formula  space group  functional  σ_abs/V for a small spherical nanoparticle in water at λ = 400–700 nm [μm²/μm³]  σ_abs/V for a small spherical nanoparticle in water at λ = 700–1350 nm [μm²/μm³]
Ba2Pd6GeBi  C2/m  DFT (r2SCAN)  20  7.1
Hf2ZrS  Cmcm  DFT (r2SCAN)  14  4.3
MgAu4Zn2  I4/mmm  DFT (r2SCAN)  17  2.9
La8As4P3S  R-3m  r2SCAN+rVV10  10  3.0
La3Rh7Zn2  R-3m  DFT (r2SCAN)  13  3.5
CaScNi2Ga  Imm2  DFT (r2SCAN)  19  6.1
NiCu3Al6  P3m1  DFT (r2SCAN)  9.6  6.6
ordered Sr0.75Ca0.25Mg  P4/mmm  DFT (r2SCAN)  35  9.6